DFT results

Crystal  Symmetry  Case  Functional  Volume per atom [Å^3/atom]
WNb2CN2  Amm2  -  r2SCAN  10.7
InGaS<sub>3</sub>  Cmc2<sub>1</sub>, No. 36  (010)-plane biaxial strain: +0.75%  rVV10  23.3
ordered CsAuZnTe<sub>0.5</sub>Se<sub>1.5</sub>  Cm, No. 8  -  r2SCAN+D4  30.1
CuAu<sub>2</sub>Ag<sub>6</sub>Sn<sub>3</sub>  C2/m, No. 12  -  r2SCAN  18.4